rev-vdW-DF2 run on 4-atom Mn cluster on CH3-terminated Si(111), with one CH3 per top-layer Si atom, lowest-energy geometry found, no chemical reaction with the support (remark: the same calculation in r2SCAN+rVV10 missed its lab check; includes a change of depth between the clusters; rests on an intact structure that is metastable against reacting with the surface; the program warned about an electronic state; its magnetic state differs between methods) finished: energy to split into adsorbed clusters of 2 and 2 atoms = -1.86 eV
GGA-PBEsol run on Sb_4 cluster on Ru(0001) with a 1/4 ML (2×2) O overlayer in hcp hollow sites, lowest-energy geometry found, no chemical reaction with the support (remark: the same calculation in r2SCAN+rVV10 missed its lab check; rests on an intact structure that is metastable against reacting with the surface) finished: energy to split into adsorbed clusters of 2 and 2 atoms = -0.51 eV